Simulation summary

[DFT-LDA] GaTe, sheet: ionisation energy = 5.45 eV
[MACE-MPA-0+D3(BJ) (machine-learned potential)] In2GaScN4 (P3m1): V/N = 14.2 A^3/atom
[DFT-LDA] tetragonal GeSc2Se2Te2 (I-4m2), under biaxial strain of +0.8% in the (001) plane: V/N = 25.3 A^3/atom
[rSCAN] tetragonal CrNW (P4/nmm), uniaxial strain ∥ [110]: +2%, transverse dimensions constant: electronic DOS in a window of about ±0.2 eV centered on the Fermi energy = 0.448 states/eV per atom
[GW (G0W0 from LDA)] rock salt FRb (Fm-3m): computed VBM–CBM gap = 9.08 eV; vs observed: band gap 10.0 eV (cubic NaCl)
[PET-OMat-S (machine-learned potential)] PbSnNSb (P3m1): E_f = 0.20 eV/atom
[SevenNet-l3i5 (machine-learned potential)] monoclinic Hf3O16Ti2Zr3 (C2): bulk modulus B = 181 GPa
[HSE06@PBE] cubic GaP, [110]–[001] shear strain: +3%: computed VBM–CBM gap = 2.07 eV; vs observed: unstrained GaP (zincblende, F-43m): band gap 2.25 eV (indirect)
[DFT-LDA] orthorhombic CoMnNiPt (Pmmm), under biaxial strain of -1.5% in the (001) plane: net magnetic moment μ = 0.99 μB/atom
[WC] S2Se2SnTa, ultrathin sheet: electronic DOS in a window of about ±0.2 eV centered on the Fermi energy = 0.413 states/eV per atom
[WC] orthorhombic AlCu3 (Pmm2) (remark: doubtful): Fermi-surface average of vF = 9.211 10⁵ m/s
[RPBE] monoclinic Co2Ge4NiZr (Pm): electronic DOS in a window of about ±0.2 eV centered on the Fermi energy = 0.534 states/eV per atom
[rSCAN] trigonal BGa4N6Y (P3m1): computed direct gap Eg,dir = 2.165 eV
[DFT-LDA] CaHfNi2C2 (P-4m2), -1% biaxial strain in the (001) plane: unit-cell parameter a = 3.493 Å, length of lattice vector c = 6.598 Å, mass per unit volume = 7.426 g cm⁻³, average nearest-neighbor distance ⟨dNN⟩ = 1.968 Å, minimum first-shell coordination distance d_min of C = 1.748 Å, distance from C to its farthest first-shell neighbor = 1.748 Å
[DFT (PBE)] hexagonal AsCd2F (P-6m2): electronic DOS in a window of about ±0.2 eV centered on the Fermi energy = 0.126 states/eV per atom
[DFT-LDA] cubic GaIr4Zr (F-43m): electronic DOS in a window of about ±0.2 eV centered on the Fermi energy = 0.969 states/eV per atom